Hf4NbCN4 (space group R3m), neutral Hf vacancy (site 4 of 4), 30-atom cell by r²SCAN+SOC → density of states within about 0.4 eV of the Fermi level 0.263 states/eV per atom
Sc3Zn2Ga (space group P-3m1), substitutional Ti on the Sc site (TiSc) (8-fold site), 1 out of 18 by HSE06 → density of states within about 0.4 eV of the Fermi level 0.491 states/eV per atom
RuB2 (space group Pmmn), Sb substituting for Ru, 25% Sb by rSCAN → density of states within about 0.4 eV of the Fermi level 0.314 states/eV per atom
Sr2ScCuO6 (space group Fm-3m) by LDA+U → density of states within about 0.4 eV of the Fermi level 0.495 states/eV per atom
IrRhCoCu (space group P3m1), substitutional Ni on the Co site (NiCo), 1 out of 9 by BEEF-vdW → density of states within about 0.4 eV of the Fermi level 0.983 states/eV per atom, spin polarisation near the Fermi level -4.01 %, net spin moment of the cell 26.36 μB, largest spin moment on one atom 1.895 μB
CaY2ZrP4 (space group P2/m), substitutional Ti on the Y site (TiY) (site 2 of 2), 1 out of 8 by HSE06 → density of states within about 0.4 eV of the Fermi level 0.111 states/eV per atom
HfTa4C5 (space group I4/m) by r2SCAN → density of states within about 0.4 eV of the Fermi level 0.280 states/eV per atom
HgSbP (space group P3m1) by PBEsol → density of states within about 0.4 eV of the Fermi level 0.331 states/eV per atom
Nb2WSeS5 (space group Cm) by rVV10 → density of states within about 0.4 eV of the Fermi level 0.362 states/eV per atom
Hf2Nb2CN3 (space group P4/mmm), substitutional Zr on the Hf site (ZrHf) (next to 6 N), 1 out of 8 by r²SCAN+SOC → density of states within about 0.4 eV of the Fermi level 0.403 states/eV per atom
Ni4AuGa3 (space group P4/mmm) by optB88-vdW → density of states within about 0.4 eV of the Fermi level 0.489 states/eV per atom
Ta9Co2S6 (space group P-62m) by r2SCAN → density of states within about 0.4 eV of the Fermi level 0.503 states/eV per atom